RPBE+D3 gives the point defect v_S^0 (site 2 of 3) in a sheet of As4S3Se3 (30 atoms per supercell, pure elements as reference) (remark: doubtful: it includes the strain energy of another functional's geometry) a defect formation energy of 1.06 eV.
PBEsol gives the (100) surface plane of LaSiY (space group No. 139) (thickness t = 6.7 Å) a DOS near E_F (about ±0.2 eV) of 1.472 states/eV per atom.
LDA predicts that R8 germanium (space group No. 148) has a DOS near E_F (about ±0.4 eV) of 0.121 states/eV per atom.
rVV10 gives the (110) surface plane of rutile (titanium(IV) oxide) (thickness t = 12.9 Å) an electron affinity χ of 5.41 eV. Experiment gives TiO2 (rutile, P42/mnm) an electron affinity of 4 eV.
PBE predicts that the point defect N_O (next to 2 Hf and 1 Sn) in HfO4Sn (space group No. 65) (-0.8% equibiaxial strain parallel to (010), a {110} plane of the underlying tetragonal lattice, N doping level 6.25%) has a net spin magnetic moment per cell of 1 μ_B and a maximum local spin moment of 0.688 μ_B.
PBE predicts that the point defect O_i^0 in β-NOTa (24 atoms/cell) has a largest displacement of a host atom of 0.203 Å.
PBEsol predicts that HfZrSe4 (space group R-3m) has a DOS near E_F (about ±0.2 eV) of 0.359 states/eV per atom.
PBEsol gives GeNbSi3W (space group No. 6) a lattice parameter a of 4.644 Å, a b-axis lattice constant of 4.603 Å and a lattice parameter c of 7.999 Å.
PBE predicts that the (100) surface plane of monoclinic aluminum orthoniobate (space group No. 12) (thickness t = 17.4 Å) has an electron affinity χ of 4.56 eV.
vdW-DF-cx predicts that a sheet of S3SeW2 (space group No. 8) (1L) (remark: doubtful) has an ionization potential (IP) of 5.84 eV.
PBE predicts that the point defect Cl_S in La4SSe3 (space group No. 221) (substituted fraction x = 1/4) has a lattice parameter a of 6.062 Å, a mean dopant–neighbour distance over the 6 closest atoms of 3.187 Å and a volume change per atom of 0.357 %.
WC predicts that a (110) film of Hg2K (approximately 9 Å thick, with Au on the outermost Hg sites) has a work function φ of 3.05 eV.
rev-vdW-DF2 predicts that the point defect W_Te^0 (next to 3 W) in NbTe4W (space group No. 187) (24 atoms per supercell, pure elements as reference) has a defect formation energy of 4.07 eV.
PBE predicts that rock-salt baria (space group No. 225) has a lattice parameter a of 5.615 Å, a calculated density of 5.754 g/cm^3, a mean NN distance of 2.807 Å and a mean interatomic distance between barium and its 6 nearest neighbouring atoms of 2.807 Å. Measurements on it find a = 5.539 Å (NaCl type, 298 K) and a density of 5.992 g/cm³ (rock salt, 298 K, X-ray density).
HSE06 gives the (100) surface plane of NbPS4 (space group No. 82) (thickness t = 11.3 Å) (remark: doubtful: the cells may differ in a second way, such as a distortion that only some of them made, so their differences needn't come from the stated change) a calculated E_g (direct) of 1.727 eV.
PBE predicts that the (11-20) surface plane of copper chromium disulfide (space group No. 160) (thickness t = 7.0 Å) has a maximum local spin moment of 2.775 μ_B.
PBEsol gives the (11-20) surface plane of B3N2P (space group No. 156) (thickness t = 6.9 Å) a calculated E_g (direct) of 0.581 eV.
PET-MAD-S 1.6 (machine-learned potential) gives the (11-20) surface plane of BaHSiTl (space group No. 156) (thickness t = 6.8 Å) a surface energy per unit area of 0.70 J/m².
PET-OMat-S+D3(BJ) (machine-learned potential) gives the point defect I_Br^0 (next to 3 Sn) in Br2I4Pb2Sn (space group No. 156) (36 atoms per supercell, pure elements as reference) a defect formation energy of 0.34 eV.
PBE+D2 predicts that zinc-blende GeSi (space group No. 216) (remark: doubtful: it includes the strain energy of another functional's geometry) has a formation energy from the elements of 0.02 eV per atom.
PBE predicts that SrPbGe2O6 (space group P4/mmm) (remark: doubtful) has a DOS near E_F (about ±0.4 eV) of 0.025 states/eV per atom.
LDA predicts that the (001) surface of ScZr2C3 (space group I4/mmm) (20.8 Å film) has a DOS near E_F (about ±0.2 eV) of 0.400 states/eV per atom.
HSE06@PBE gives the (010) surface plane of Al2As2In3P3 (space group No. 8) (thickness t = 8.2 Å) a calculated E_g (direct) of 2.125 eV.
PBEsol gives a neutral O interstitial in RhF3 (space group R-3c) (32-atom cell, Rh-rich) a defect formation energy of 2.02 eV.
HSE06@PBE gives a neutral Mg interstitial in Mg4TeSe3 (space group P-43m) (32-atom cell) a calculated width of the largest electronic gap close to E_F of 1.789 eV and a calculated HOMO-LUMO energy gap ΔE_HL of 1.257 eV.
LDA predicts that a sheet of HfS6TiZr (space group No. 146) (1L) has a calculated band gap of 0.66 eV.
PET-MAD-S 1.6 (machine-learned potential) gives VS2 (space group P-3m1) (remark: doubtful: it includes the strain energy of another functional's geometry) a formation energy from the elements of -1.00 eV per atom.
PBE predicts that NiAs-type PtSb has a DOS near E_F (about ±0.4 eV) of 0.469 states/eV per atom.
PET-MAD-S 1.6 (machine-learned potential) predicts that the (010) surface plane of Cd3SSeTe (space group No. 8) (thickness t = 4.3 Å) has a surface energy per unit area of 0.28 J/m².
LAK gives Ta3Nb3PN5 (space group C2) a DOS near E_F (about ±0.4 eV) of 0.055 states/eV per atom.
WC predicts that the (100) surface plane of AgAl5 (space group No. 12) (thickness t = 21.0 Å) has a work function φ of 3.88 eV.
PBEsol predicts that the (100) surface of GaAlN2 (space group Pmn21) (6.3 Å film) has a mean NN distance of 1.840 Å, a separation of the film's two opposite outermost atomic planes of 4.806 Å and a minimum interatomic distance of 1.790 Å.